Calculations on YSc2H3I6 (Cm) with DFT (r2SCAN) (remark: doubtful: it includes the strain energy of another functional's geometry) yield a ΔH_f of -1.31 eV/atom. With hybrid DFT (HSE06), we obtain for the neutral V_O defect (site 2 of 3) in BaCaHf2O6 (Imm2) (30-atom host supercell) an average outward relaxation of the first-neighbor shell around the defect of -0.001 Å and a largest host-atom relaxation distance of 0.041 Å. Calculations on LuScS2Br2 (Pmm2) with DFT (r2SCAN) yield a computed bandgap energy of 2.50 eV. Calculations on the neutral O_i defect in Ti7Co6 (R-3m) (52-atom host supercell) with BEEF-vdW yield a D(E) averaged from about 0.4 eV below to about 0.4 eV above E_F of 1.110 states/eV per atom. Calculations on Pt substituting for Ru in L12 NbRu3 (Pm-3m) (1 in 24) with hybrid DFT (HSE06) yield a substitution energy E_sub of -1.27 eV. With DFT (r2SCAN), we obtain for Zn substituting for Hg in Pd5HgP (P4/mmm) (1 in 4) a substitution energy E_sub of -0.63 eV. With DFT (PBEsol), we obtain for the N_O defect (site 2 of 3) in Na3NpO4 (Fmmm) (1 of 16 replaced) a length of lattice vector a of 6.587 Å, a unit-cell parameter b of 9.673 Å, a cell parameter along the c axis of 13.19 Å, an average distance from the impurity site to the 6 nearest atoms of 2.372 Å and a change in average atomic volume of 0.093 %. Calculations on a (11-20)-oriented SrAgBi surface (P6_3mc) (4.9 Å thick layer) with DFT (PBEsol) yield an average nearest-neighbour interatomic distance of 2.907 Å, a slab thickness between the outermost nuclei of 2.625 Å and a closest atom–atom distance of 2.887 Å. With DFT (LDA), we obtain for the neutral V_Zn defect (site 3 of 8) in Zn8SeTe7 (P3m1) (48-atom host supercell) (remark: doubtful) a net spin magnetization integrated over the cell of 0.276 μ_B and a maximum local spin moment of 0.073 μ_B. Calculations on Mn substituting for Co (site 2 of 9) in Ru4IrCo9 (P3m1) (2.78% Mn) with DFT (PBEsol) yield a D(E) averaged from about 0.4 eV below to about 0.4 eV above E_F of 1.156 states/eV per atom, a spin polarization ratio near the Fermi energy of -12.67 % and a maximum local spin moment of 2.205 μ_B. Calculations on a (1 0 0)-oriented TaNbW6 surface (Imm2) (7.9 Å thick layer) with r2SCAN+SOC yield a D(E) averaged from about 0.2 eV below to about 0.2 eV above E_F of 0.857 states/eV per atom. With DFT (r2SCAN), we obtain for the Al_Mg defect (site 2 of 2) in Mg5Zn3O8 (I4/mmm) (1 of 10 replaced) a substitution energy E_sub of 1.77 eV. Calculations on Ag2SbTe2Se (Cmc21) with DFT (PBEsol) yield an atomic volume of 28.7 Å3/atom. With DFT (LDA), we obtain for a (0 1 0)-oriented PbGe2F6 surface (C2/m) (13.9 Å thick layer) an electron affinity χ of 2.78 eV. With hybrid DFT (HSE06), we obtain for a (1 0 0)-oriented Mg2InBi surface (Pmmn) (10.6 Å thick layer) (remark: doubtful: it includes the strain energy of another functional's geometry) a surface energy of 0.29 J/m². Calculations on the (110) surface of Fe2Pd8Au (C2/m) (11.2 Å film) with hybrid DFT (HSE06) (remark: doubtful: it includes the strain energy of another functional's geometry) yield a surface energy of 1.55 J/m². With hybrid DFT (HSE06), we obtain for a (0 0 1)-oriented Co8Ga surface (I4/mmm) (5.2 Å thick layer) (remark: doubtful: the cells may be in different spin or electronic states, so their differences needn't come from the stated change) a D(E) averaged from about 0.2 eV below to about 0.2 eV above E_F of 0.125 states/eV per atom, a spin polarization ratio near the Fermi energy of 81.74 % and a maximum local spin moment of 2.186 μ_B. Calculations on a (1 0 1)-oriented rutile IrO2 surface (5.2 Å thick layer) with hybrid DFT (HSE06) yield an electron work function of 5.51 eV. Calculations on a (110)-oriented film of CoPt5 (around 8 Å thick, {100} surface in the parent cubic setting, substitutional Fe on the outermost Co sites) with DFT (PBEsol) yield a D(E) averaged from about 0.2 eV below to about 0.2 eV above E_F of 1.355 states/eV per atom, a spin polarization ratio near the Fermi energy of -10.37 % and a maximum local spin moment of 3.185 μ_B. Calculations on Sr2RhZn (R3m) with HSE12s yield a D(E) averaged from about 0.2 eV below to about 0.2 eV above E_F of 0.649 states/eV per atom and a Fermi velocity averaged over the Fermi surface of 4.983 10⁵ m/s. Calculations on a (1 0 0)-oriented Fr2TaOCl5 surface (I4mm) (7.1 Å thick layer) with HISS (remark: doubtful: it includes the strain energy of another functional's geometry) yield a surface energy of 0.07 J/m². Calculations on Nb substituting for Cr in V4CrMn3 (P4/mmm) (1 in 4) with hybrid DFT (HSE06) (remark: doubtful: the average over energy may be far from the value at the Fermi level itself, and can even change the other way) yield a D(E) averaged from about 0.4 eV below to about 0.4 eV above E_F of 0.372 states/eV per atom. Calculations on Co8Pt (I4/mmm) with hybrid DFT (HSE06) yield a net magnetic moment μ of 1.75 μ_B/atom. With DFT (PBEsol), we obtain for a (0 0 1)-oriented Cs2IrOCl5 surface (Cmcm) (17.3 Å thick layer) a net magnetic moment μ of 0.22 μ_B/atom.